{"compound": "tetragonal BaGaSbF", "space_group": "#129", "system": "(1 0 1) slab, film 8.3 angstroms in thickness", "method": "optB88-vdW", "CBM depth below vacuum [eV]": 3.64}
{"compound": "orthorhombic Li9BiSb2", "space_group": "#71", "system": "(0 0 1) slab, film 6.9 angstroms in thickness", "method": "PBEsol", "CBM depth below vacuum [eV]": 3.58}
{"compound": "AgOF", "space_group": "C2/m", "system": "(010) surface, 4.8 Å film", "method": "LDA", "CBM depth below vacuum [eV]": 5.84}
{"compound": "trigonal GaAl3N2P2", "space_group": "#156", "system": "(11-20) slab, film 3.5 angstroms in thickness", "method": "HSE06", "CBM depth below vacuum [eV]": 2.82}